DFT results

DFT (r2SCAN) run on WTiO4 (tungsten titanium oxide) (Cmmm), (100) face, film 13.3 angstroms in thickness finished: workfunction = 4.8 eV
rVV10 run on ordered In0.5Al0.5P (Pmc21), (110) face, film 10.4 angstroms in thickness finished: ionization potential (IP) = 5.5 eV
HSE06@PBE run on Al5As3InP3 (Cm), (010) face, film 12.0 angstroms in thickness finished: CBM depth below vacuum = 4.1 eV
rev-vdW-DF2 run on GaSb3Se4Te2 (Cm), isolated sheet, thickness 1 layer finished: formation energy = -0.2 eV atom⁻¹
DFT (PBE) run on rock-salt ScP (Fm-3m), (110) surface, 11.3 Å film finished: workfunction = 4.2 eV
DFT (r2SCAN) run on GeN2Zn (R-3m), Mg(Zn), 1 of 7 replaced finished: a-axis length = 2.957 Å, lattice parameter c = 15.07 Å, mean dopant-site bond length (CN = 6) = 2.213 Å, per-atom volume change ΔV/V0 = -0.156 %
DFT (PBE) run on tetragonal CaO4W, Mo(W), 1 of 4 replaced finished: a-axis length = 5.308 Å, lattice parameter c = 11.54 Å, mean dopant-site bond length (CN = 4) = 1.789 Å, per-atom volume change ΔV/V0 = -0.123 %
DFT (r2SCAN) run on HfPtSi2 (Pmc21) finished: density of states within about 0.4 eV of the Fermi energy = 0.434 states/eV per atom
DFT (PBE) run on ordered Ta0.5Nb0.5N (Cm), V(Nb)^{×} (site 1 of 2), supercell of 24 atoms finished: density of states within about 0.4 eV of the Fermi energy = 0.224 states/eV per atom
DFT (r2SCAN) run on CoAl3 intermetallic (R-3m) finished: density of states within about 0.2 eV of the Fermi energy = 0.373 states/eV per atom, Fermi-surface average of vF = 6.333 10⁵ m/s, spin polarization near the Fermi level = -29.84 %, highest spin magnetic moment among all atomic sites = 0.979 Bohr magnetons
DFT (PBE) run on InGaS3 (R32), (10-10) surface, 7.4 Å film finished: ionization potential (IP) = 6.3 eV
r2SCAN+D3(BJ)-ATM run on O3SZr2 (Pmn21) finished: V/N = 12 Å³ per atom
DFT (LDA) run on CHfNTa (R3m), Hf(Ta)^{×}, 28-atom cell, chemical potentials of the pure elements (remark: doubtful: it includes the strain energy of another functional's geometry) finished: ΔEf = -1.2 eV
DFT (LDA) run on α-AlF3 (R-3c), Ga(Al), 1 of 8 replaced (remark: doubtful: it includes the strain energy of another functional's geometry) finished: ΔE_sub = 4.0 eV
DFT (PBE) run on MgTe, (10-10) film, about 12 Å thick, with S for the outermost Te finished: theoretical energy band gap = 2.3 eV
WC run on 6H-SiC (P63mc), N substituting for C (site 2 of 3), 1 in 24 (remark: doubtful) finished: net μ_spin per cell = 0.241 Bohr magnetons, highest spin magnetic moment among all atomic sites = 0.028 Bohr magnetons
DFT (LDA) run on ZrTiSi2 (Pmn21), (100) surface, 5.6 Å film finished: workfunction = 4.1 eV
PET-OMat-S+D3(BJ) (machine-learned potential) run on BiSbSeTe2 (R3m) finished: polycrystalline shear modulus in the Voigt-Reuss-Hill approximation = 18.29 GPa, isotropic Young's modulus in the Voigt–Reuss–Hill (VRH) scheme = 46.96 GPa, elastic stiffness constant C11 = 64.93 GPa, elastic stiffness constant C12 = 20.31 GPa, elastic stiffness constant C13 = 26.64 GPa, elastic stiffness constant C33 = 50.31 GPa
DFT (PBE) run on ordered InAs0.75Sb0.25 (I-42m) (remark: doubtful: it includes the strain energy of another functional's geometry) finished: formation energy = -0.2 eV atom⁻¹
DFT (PBE) run on pyrite-type PdSe2, (010) face, film 9.5 angstroms in thickness finished: density of states within about 0.2 eV of the Fermi energy = 0.409 states/eV per atom
DFT (PBEsol) run on Sr4CuCoN4 (strontium copper cobalt nitride) (C2/m) finished: formation energy = -0.6 eV atom⁻¹
MACE-MPA-0 (machine-learned potential) run on Ag10Cl3IP2S8 (Cm) finished: V/N = 23 Å³ per atom
DFT (PBE) run on C2NZr3 (P-31m) finished: density of states within about 0.4 eV of the Fermi energy = 0.320 states/eV per atom
r2SCAN+rVV10 run on L21 AgAuZn2, (110) face, film 8.8 angstroms in thickness finished: workfunction = 4.8 eV
DFT (PBEsol) run on TaP (P-6m2), (11-20) surface, 9.9 Å film finished: workfunction = 4.2 eV
DFT (PBE) run on K3P (potassium phosphide) (P63/mmc) finished: formation energy = -0.2 eV atom⁻¹
DFT (LDA) run on TiW2 intermetallic (C2/m), (110) face, film 7.8 angstroms in thickness finished: theoretical energy band gap = 0.0 eV
SCAN run on SiSn (P3m1) finished: theoretical maximum bandgap in the neighbourhood of the Fermi energy = 0.628 eV, theoretical energy of the lowest unoccupied state relative to the highest occupied state = 0.628 eV
HSE06@PBE run on ordered Mg0.75Zn0.25O (P3m1), (11-20) face, film 4.9 angstroms in thickness finished: ionization potential (IP) = 6.8 eV
PBE0 run on HfO16Si4TiZr2 (C2) finished: theoretical maximum bandgap in the neighbourhood of the Fermi energy = 4.765 eV, theoretical energy of the lowest unoccupied state relative to the highest occupied state = 4.765 eV
DFT (r2SCAN) run on MgZn2CdO4 (magnesium zinc cadmium oxide) (Pm) finished: direction-averaged hole mass mh (harmonic mean) = 0.663 mₑ, E_mix (ref. MgZn3O4 and MgCd3O4, both Amm2) = 21.30 meV/atom
vdW-DF-cx run on NbS3SeW (P1), V(S)^{×} (site 6 of 6), supercell of 24 atoms finished: density of states within about 0.4 eV of the Fermi energy = 0.389 states/eV per atom